{"compound": "alpha-quartz SiO2", "space_group": "P3_221, trigonal", "system": "v_O-v_Si, total spin moment of 1 μB in the -1 charge state and 0 μB in the -2 charge state", "method": "HSE06", "remark": "it has rearranged away from the named sites; the carrier changes its orbital on the way; such barriers missed their lab check, and real ones can be far lower", "classical electron capture barrier at charge -1 from the configuration coordinate diagram [eV]": 1.05, "Marcus barrier for conduction-band electron capture by the -1 charge state [eV]": 1.07, "Marcus barrier for hole capture in charge state -2 [eV]": 1.25}
{"compound": "monoclinic ZrO2", "space_group": "P2_1/c, monoclinic", "system": "point defect Al_Zr, total spin moment of 1 μB in the 0 charge state and 0 μB in the -1 charge state", "method": "HISS", "remark": "the same atoms are lower as another defect; the carrier changes its orbital on the way; the host also self-traps holes; from an extrapolated curve; such barriers missed their lab check, and real ones can be far lower", "ΔE_b for hole capture, q = -1 (classical, from potential energy curves along the configuration coordinate) [eV]": 0.00}
{"compound": "beta-Ga2O3", "space_group": "C2/m", "system": "As on O's site, on the O site with 4 Ga neighbours at a mean 2.01 Å, net spin 1 μB at charge +4 and 0 μB at charge +3", "method": "DD-r2SCAN", "remark": "it has rearranged away from the named sites; one charge is never the lowest (negative U); an unsure charge correction; one vibration describes it poorly; the host also self-traps holes; such barriers missed their lab check, and real ones can be far lower", "ΔE_b for hole capture, q = +3 (classical, from potential energy curves along the configuration coordinate) [eV]": 0.22, "Marcus barrier for hole capture in charge state +3 [eV]": 0.11}
{"compound": "GaN", "system": "point defect Au_Ga, total spin moment of 3 μB in the +1 charge state and 2 μB in the 0 charge state", "method": "DD-r2SCAN", "remark": "such barriers missed their lab check, and real ones can be far lower", "ΔE_b for hole capture, q = 0 (classical, from potential energy curves along the configuration coordinate) [eV]": 0.20, "Marcus barrier for hole capture in charge state 0 [eV]": 0.22}
{"compound": "monoclinic HfO2", "space_group": "P21/c", "system": "vacancy of Hf, net spin 0 μB at charge -2 and 1 μB at charge -3, in a metastable form at charge -3", "method": "DD-r2SCAN", "remark": "one charge is never the lowest (negative U); a lower electronic state was found; the carrier changes its orbital on the way; one vibration describes it poorly; from an extrapolated curve; such barriers missed their lab check, and real ones can be far lower", "classical electron capture barrier at charge -2 from the configuration coordinate diagram [eV]": 0.06}
{"compound": "bixbyite In2O3", "space_group": "Ia-3, cubic", "system": "point defect v_In, at the In site with 6 O neighbors (average distance 2.19 Å), spin moment 2 μB in the +1 charge state and 1 μB in the 0 charge state", "method": "HSE06", "remark": "the same atoms are lower as another defect; the carrier changes its orbital on the way; the host also self-traps holes; from an extrapolated curve; such barriers missed their lab check, and real ones can be far lower", "ΔE_b for hole capture, q = 0 (classical, from potential energy curves along the configuration coordinate) [eV]": 0.00}
{"compound": "beta-Si3N4", "system": "point defect Nb_Si, total spin moment of 1 μB in the -2 charge state and 0 μB in the -3 charge state", "method": "HISS", "remark": "one charge is never the lowest (negative U); one vibration describes it poorly; the carrier changes its orbital on the way; such barriers missed their lab check, and real ones can be far lower", "classical electron capture barrier at charge -2 from the configuration coordinate diagram [eV]": 0.78}
{"compound": "Si", "system": "As_Si-C_Si, total spin moment of 0 μB in the +1 charge state and 1 μB in the 0 charge state", "method": "DD-r2SCAN", "remark": "the pair isn't bound at some charges; from an extrapolated curve; such barriers missed their lab check, and real ones can be far lower", "classical electron capture barrier at charge +1 from the configuration coordinate diagram [eV]": 0.02, "Marcus barrier for conduction-band electron capture by the +1 charge state [eV]": 0.00, "Marcus barrier for hole capture in charge state 0 [eV]": 0.00}
{"compound": "alpha-Al2O3", "system": "point defect Ir_Al, total spin moment of 1 μB in the +1 charge state and 0 μB in the 0 charge state", "method": "DD-r2SCAN", "remark": "such barriers missed their lab check, and real ones can be far lower", "ΔE_b for hole capture, q = 0 (classical, from potential energy curves along the configuration coordinate) [eV]": 1.26, "Marcus barrier for hole capture in charge state 0 [eV]": 1.21}
{"compound": "4H-SiC", "space_group": "P6_3mc, hexagonal", "system": "point defect Fe_i, total spin moment of 2 μB in the 0 charge state and 1 μB in the -1 charge state", "method": "HISS", "remark": "from an extrapolated curve; such barriers missed their lab check, and real ones can be far lower", "classical electron capture barrier at charge 0 from the configuration coordinate diagram [eV]": 0.00}
{"compound": "CuAu-I ordered InGaAs2", "system": "point defect Pt_Ga, total spin moment of 0 μB in the +1 charge state and 1 μB in the 0 charge state", "method": "HSE06", "remark": "the spin is unsure; from an extrapolated curve; such barriers missed their lab check, and real ones can be far lower", "classical electron capture barrier at charge +1 from the configuration coordinate diagram [eV]": 0.37}
{"compound": "HfZrO4", "space_group": "Pc, monoclinic", "system": "point defect v_O, at an O site coordinated by 2 Hf and 2 Zr (mean distance 2.19 Å), magnetic moment 1 μB in charge state +1 and 0 μB in charge state 0, metastable configuration in charge state +1", "method": "HISS", "remark": "such barriers missed their lab check, and real ones can be far lower", "classical electron capture barrier at charge +1 from the configuration coordinate diagram [eV]": 0.26, "Marcus barrier for conduction-band electron capture by the +1 charge state [eV]": 0.22}